Simulation summary

| crystal | space group | system | method | result |
|---|---|---|---|---|
| h-BN | P63/mmc | -2.4% uniaxial strain along [1-100] | LDA | strain energy E_s 13.88 meV atom⁻¹; σ (uniaxial, tension positive) -21.31 GPa |
| AgCu₄ | C2/m | (100) in-plane biaxial strain of -1% | MACE-MPA-0 (machine-learned potential) | strain energy E_s 1.077 meV atom⁻¹; average in-plane stress (tensile positive) -1.341 GPa |
| CoFe₂Ni | P4mm | under uniaxial strain of +1.5% in the [100] direction | MACE-MPA-0 (machine-learned potential) | strain energy E_s 0.925 meV atom⁻¹; σ (uniaxial, tension positive) 1.492 GPa |
| Cs4PbSnSe6 | Cm | +3% biaxial strain in the (001) plane | PET-OMat-S (machine-learned potential) | strain energy E_s 3.911 meV atom⁻¹; average in-plane stress (tensile positive) 0.457 GPa |